Relaxed structures from a DFT study of Zn on Si's site in SiC (F-43m); 3C polytype

They can include metastable forms, forms that only their symmetry keeps from distorting, and reference structures, such as a clean host or a free molecule. Many lattices were held, and may come from another functional. Learned potentials proposed many of the starting structures, and made any amorphous part.

A supercell with the defect (108 C, 107 Si and 1 Zn atoms, charge +1, net moment 1 μB), relaxed in HSE06:
216
Lattice="0 13.0701 0 -13.0701 0 0 0 0 13.0701" pbc="T T T"
Si -2.183 2.18 -0.001
C -12.078 1.186 0.992
C -9.706 11.884 0.992
C -7.621 1.091 1.088
C -3.267 1.089 1.089
C -9.801 3.271 1.088
C -5.444 3.269 1.088
C -1.101 3.28 1.084
C -11.981 5.446 1.089
C -7.623 5.448 1.088
C -3.269 5.448 1.087
C -9.803 7.625 1.089
C -5.443 7.622 1.087
C -1.091 7.622 1.088
C -11.984 9.797 1.086
C -7.612 9.791 1.084
C -3.27 9.801 1.088
C -5.445 11.981 1.089
C -1.095 11.978 1.087
Zn -10.89 0.002 2.175
Si -6.531 0 2.177
Si -2.183 0 2.179
Si -8.694 2.198 2.167
Si -4.356 2.18 2.178
Si -0.017 2.197 2.194
Si -10.892 4.361 2.178
Si -6.526 4.365 2.174
Si -2.186 4.365 2.184
Si -8.712 6.535 2.178
Si -4.356 6.535 2.179
Si -0.001 6.535 2.177
Si -10.892 8.709 2.178
Si -6.527 8.706 2.184
Si -2.189 8.703 2.172
Si -8.695 10.874 2.195
Si -4.357 10.89 2.178
Si -0.025 10.867 2.16
C -5.445 1.09 3.267
C -1.095 1.092 3.271
C -11.984 3.273 3.27
C -7.61 3.282 3.271
C -3.27 3.27 3.269
C -9.802 5.446 3.268
C -5.443 5.449 3.269
C -1.091 5.448 3.268
C -11.981 7.624 3.267
C -7.622 7.622 3.269
C -3.27 7.622 3.27
C -9.8 9.797 3.27
C -5.443 9.801 3.269
C -1.105 9.786 3.274
C -7.619 11.978 3.27
C -3.267 11.981 3.267
C -9.706 1.186 3.364
C -12.1 11.861 3.387
Si -4.357 0 4.358
Si -0.024 0.019 4.381
Si -10.908 2.198 4.374
Si -6.53 2.181 4.357
Si -2.186 2.185 4.362
Si -8.711 4.362 4.357
Si -4.358 4.359 4.359
Si -0.005 4.363 4.361
Si -10.891 6.535 4.358
Si -6.533 6.535 4.359
Si -2.18 6.535 4.358
Si -8.707 8.706 4.362
Si -4.357 8.711 4.359
Si -0.002 8.707 4.358
Si -10.873 10.866 4.381
Si -6.528 10.887 4.362
Si -2.186 10.89 4.358
Si -8.694 13.054 4.374
C -3.27 1.091 5.447
C -5.444 3.27 5.447
C -1.091 3.269 5.447
C -11.982 5.448 5.447
C -7.622 5.447 5.448
C -3.268 5.446 5.447
C -9.801 7.622 5.448
C -5.445 7.624 5.447
C -1.091 7.623 5.448
C -7.622 9.801 5.447
C -3.269 9.8 5.448
C -5.443 11.979 5.447
C -11.984 1.092 5.451
C -7.612 1.095 5.457
C -9.797 3.28 5.457
C -11.987 9.787 5.462
C -9.8 11.978 5.451
C -1.105 11.974 5.461
Si -10.892 0 6.539
Si -2.188 0.006 6.545
Si -8.712 2.18 6.54
Si -4.357 2.181 6.537
Si -0.005 2.184 6.542
Si -10.896 4.364 6.543
Si -6.534 4.358 6.536
Si -2.181 4.359 6.537
Si -8.71 6.534 6.537
Si -4.357 6.535 6.536
Si -0.002 6.535 6.537
Si -10.885 8.704 6.545
Si -6.533 8.711 6.537
Si -2.179 8.713 6.536
Si -8.708 10.886 6.542
Si -4.356 10.89 6.537
Si -0.002 10.891 6.542
Si -6.527 13.065 6.543
C -9.803 1.09 7.624
C -5.443 1.092 7.627
C -1.091 1.091 7.627
C -11.982 3.269 7.627
C -7.623 3.269 7.625
C -3.268 3.269 7.625
C -9.8 5.448 7.626
C -5.446 5.446 7.625
C -1.09 5.446 7.625
C -11.982 7.622 7.627
C -7.623 7.624 7.625
C -3.268 7.624 7.625
C -9.801 9.801 7.627
C -5.445 9.801 7.625
C -1.091 9.801 7.626
C -11.981 11.981 7.624
C -7.623 11.98 7.627
C -3.27 11.979 7.627
Si -8.712 0 8.714
Si -4.356 0 8.714
Si -0.001 0 8.713
Si -10.891 2.18 8.714
Si -6.534 2.181 8.714
Si -2.18 2.181 8.714
Si -8.711 4.359 8.713
Si -4.357 4.358 8.713
Si -0.002 4.359 8.714
Si -10.891 6.535 8.714
Si -6.534 6.535 8.713
Si -2.179 6.535 8.714
Si -8.711 8.711 8.714
Si -4.357 8.712 8.713
Si -0.002 8.712 8.714
Si -10.891 10.89 8.714
Si -6.533 10.89 8.714
Si -2.181 10.889 8.714
C -11.981 1.09 9.802
C -7.623 1.091 9.801
C -3.27 1.091 9.8
C -9.801 3.269 9.8
C -5.445 3.269 9.802
C -1.091 3.27 9.801
C -11.982 5.449 9.8
C -7.623 5.446 9.802
C -3.268 5.446 9.802
C -9.8 7.622 9.8
C -5.446 7.624 9.802
C -1.09 7.624 9.802
C -11.982 9.801 9.8
C -7.622 9.801 9.801
C -3.268 9.801 9.802
C -9.802 11.981 9.802
C -5.442 11.979 9.8
C -1.091 11.98 9.8
Si -10.891 0.001 10.888
Si -6.526 0.005 10.884
Si -8.709 2.183 10.886
Si -4.356 2.181 10.89
Si 0 2.181 10.886
Si -10.886 4.365 10.883
Si -6.533 4.358 10.89
Si -2.179 4.358 10.891
Si -8.712 6.535 10.89
Si -4.357 6.535 10.891
Si -0.002 6.535 10.89
Si -10.897 8.706 10.884
Si -6.534 8.713 10.891
Si -2.181 8.711 10.889
Si -8.711 10.891 10.886
Si -4.357 10.89 10.889
Si -0.005 10.887 10.885
Si -2.186 13.065 10.884
C -9.801 1.091 11.977
C -5.443 1.091 11.979
C -1.101 1.095 11.968
C -11.984 3.282 11.966
C -7.623 3.268 11.98
C -3.268 3.269 11.979
C -9.801 5.448 11.979
C -5.445 5.446 11.98
C -1.091 5.447 11.979
C -11.982 7.622 11.979
C -7.623 7.624 11.979
C -3.268 7.624 11.98
C -9.798 9.791 11.968
C -5.444 9.801 11.979
C -1.091 9.801 11.979
C -11.983 11.978 11.975
C -7.61 11.977 11.966
C -3.27 11.98 11.979
Si -8.694 0.011 13.051
Si -4.357 0 13.069
Si -10.881 2.198 13.051
Si -6.53 2.182 13.066
Si -8.71 4.362 13.066
Si -4.356 4.358 13.068
Si 0 4.362 13.068
Si -10.892 6.535 13.069
Si -6.534 6.535 13.068
Si -2.179 6.534 13.068
Si -8.712 8.709 13.069
Si -4.357 8.712 13.067
Si -0.005 8.706 13.065
Si -10.907 10.874 13.051
Si -6.53 10.892 13.068
Si -2.186 10.886 13.064
Si -0.018 13.054 13.051
